We ran optB88-vdW on Sn2Se3 [P-3m1] (remark: doubtful: it includes the strain energy of another functional's geometry) and found that its energy of formation is -0.39 eV/atom.
When ordered In0.2Al0.8P0.6As0.4 [Imm2] is calculated with r²SCAN (remark: doubtful), the mean electron mass is 0.33 m_e.
When Y3Mg2In [P4/mmm] is calculated with optB88-vdW (remark: doubtful: it includes the strain energy of another functional's geometry), the energy of formation is -0.26 eV/atom.
We ran rev-vdW-DF2 on RuRh2Pt [P4/mmm] and found that its energy of formation is -0.04 eV/atom.
We ran PET-OMAD-S (machine-learned potential) on TaRh2Al [P4/mmm] and found that its elastic constant C44 is 113.5 GPa, its Poisson's ratio (Hill average) is 0.294, its longitudinal speed of sound in a polycrystal is 5.402 km/s, its transverse speed of sound in a polycrystal is 2.920 km/s and its elastic Debye temperature is 400.0 K.
When TaVC [P31m] is calculated with r²SCAN, the volume is 12.3 Å³/atom.
When Ba2Sb [I4/mmm] (-1% uniaxial strain along [110]) is calculated with rMGGAC (remark: doubtful), the density of states within about 0.2 eV of the Fermi level is 0.396 states/eV per atom.
We ran GGA-PBEsol on Ag3SF [R3] and found that its energy of formation is -0.39 eV/atom.
We ran r²SCAN on Zr4PtZn [Cmmm] (remark: without LO-TO splitting) and found that its top optical phonon is 219 cm-1.
When Ga2PtRh3 [P2/m] is calculated with optPBE-vdW, the volume is 14.5 Å³/atom.
When ZrSe [P63/mmc] is calculated with GGA-PBEsol, the density is 7.334 g/cm³, the mean distance to the nearest neighbour is 2.724 Å, the lattice constant a is 3.474 Å, the lattice constant c is 7.375 Å and the shortest distance from Zr to another atom is 2.724 Å.
We ran r²SCAN on hexagonal ZnS and found that its static permittivity is 8.4. As measured, ZnS (phase not stated) has a static permittivity of 8.32 (298 K, eps11, clamped, at 10 kHz).